Calculated properties

H-covered Si(110), reaction GaCH3(g) + H* → GaH(CH3)* (insertion in a surface bond) at a surface Si atom, 1.25 nm² cell
functional: RPBE//r2SCAN+rVV10
remark: not checked against measurements
pre-reaction adsorption energy (negative = energetically favorable): 0.15 eV
energy change on forming the product from the separated reactants: -0.56 eV

low-cristobalite SiO2(101) carrying 4.9 single silanol (≡Si–OH) sites per nm², etch step (*O)3Si(CF3) + HCl(g) → (*O)2SiCl(CF3) + *OH (HCl breaking the Si-O back bond), 1.63 nm² supercell
functional: HSE06-D3(BJ)//r2SCAN+rVV10 with a ωB97M-V cluster correction
remark: not checked against measurements
energy of adsorption before reaction (negative = favourable): -0.39 eV
energy of reaction (infinitely separated reactants to product): 0.30 eV